formula & system & theory & remark & result \\
\hline
amorphous SiO2 with 4.1 OH per nm² & band of the rock of CH2 bonded to C and Si (mixed with the rock of CH2 bonded to two C; the lower in wavenumber of 2 such; one mode per cell) at the reacting site after the step O-H* + Si(nPr)(OMe)3 → O-Si(nPr)(OMe)2* + MeOH, 1.5 nm² cell & r2SCAN+rVV10 & such values missed their lab check in r2SCAN+rVV10; one small patch, and a learned potential made the glass; the product may have lower forms; less sure, as it couples to atoms that were held & ω$_{harm}$ 678 cm-1; harmonic vibrational frequency upon H-to-D isotopic substitution 524 cm-1 \\
hydroxylated monoclinic HfO2(-111), with 2.3 terminal OH and 2.3 bridging OH per nm² & band of the rock of CH3 bonded to N (the 3rd highest in wavenumber of 3 such; 2 modes per cell) at the reacting site after the step O-H* + SiMe2(NMe2)2 → O-SiMe2(NMe2)* + HNMe2, 1.3 nm² cell & r2SCAN+rVV10 & such values missed their lab check in r2SCAN+rVV10; the product may have lower forms & ω$_{harm}$ (intensity-weighted mean) 1116 cm-1; harmonic vibrational frequency upon H-to-D isotopic substitution 942 cm-1 \\